Formula, Functional, Remark, Result
Yb(110)/Pt3Si(10-1), r²SCAN+rVV10, -, work of separation (WoS) 3.96 J m-2; d_min (film–substrate) 2.70 Å; work function difference (Yb minus Pt3Si) -2.44 eV
Hf(0001) on ThO2(111) (fluorite structure), r²SCAN+rVV10, this method failed a lab check: a work of adhesion's change between two substrates, interfacial cleavage energy 1.56 J m-2; work of adhesion Wad (at most 2γ_metal) 1.56 J m-2; equilibrium contact angle 106 °
film of Tl(0001) on Ta-terminated Ta2B(001), r²SCAN+rVV10, -, interfacial cleavage energy 2.12 J m-2; work of adhesion Wad (at most 2γ_metal) 0.94 J m-2; equilibrium contact angle 0 °; film–substrate separation 2.62 Å
film of Ni(111) on Sr-terminated SrZrO3(010), r²SCAN+rVV10, this method failed a lab check: a work of adhesion's change between two substrates, interfacial cleavage energy 1.25 J m-2; work of adhesion Wad (at most 2γ_metal) 1.25 J m-2; equilibrium contact angle 120 °
P63mc BeO(0001)A on P63/mmc WS2(0001), r²SCAN+rVV10, -, work of separation (WoS) 0.37 J m-2; d_min (film–substrate) 2.94 Å; interface dipole potential 0.08 eV
I4/mmm NbGa3(112) on Pnma Pd3B(010), r²SCAN+rVV10, -, work of separation (WoS) 3.22 J m-2; d_min (film–substrate) 2.43 Å; work function difference (NbGa3 minus Pd3B) -0.08 eV
MgTi2O5(001)/Ca2Al2O5(010), r²SCAN+rVV10, -, work of separation (WoS) 2.18 J m-2; d_min (film–substrate) 1.79 Å; interface dipole potential -0.01 eV
TiSi(001)/WS2(0001), r²SCAN+rVV10, this method failed a lab check: work of separation, work of separation (WoS) 0.59 J m-2
CaNb2O4(100)/BaZrN2(001), r²SCAN+rVV10, -, work of separation (WoS) 0.88 J m-2; d_min (film–substrate) 2.18 Å; interface dipole potential 2.32 eV
Imma SiB3(110) on Pc Ag2ZnSiS4(010), r²SCAN+rVV10, -, work of separation (WoS) 1.83 J m-2; d_min (film–substrate) 1.89 Å; interface dipole potential -0.43 eV
RuO2(110)/PtO2(110), r²SCAN+rVV10, this method failed a lab check: work of separation, work of separation (WoS) 3.47 J m-2
Rh2P(110)/HoTl(110), r²SCAN+rVV10, -, work of separation (WoS) 3.29 J m-2; d_min (film–substrate) 2.89 Å; work function difference (Rh2P minus HoTl) 1.14 eV